At the r2SCAN molecular dynamics level, one impact of a neutral 25 eV Xe atom on non-crystalline SiO2 with Si-CH3 groups at 4.1 per nm² (incident along the normal, on a line that passes 0.98 Å from H 1.2 Å above the top and 1.54 Å from H 1.4 Å above the top, slab at 0 K) (remark: not checked against measurements; a longer run might end differently; one trajectory, not a mean; a learned potential made the glass) shows a relaxed depth of the Xe that stays, relative to the highest host atom, positive downward of -0.5 angstrom, a distance from the Xe that stays to the nearest H atom (after relaxing) of 3.56 Å, a number of the slab's original bonds that stay broken between surviving atoms after relaxing of 0.00 and a number of bonds formed in the slab between the remaining atoms after relaxation of 0.00.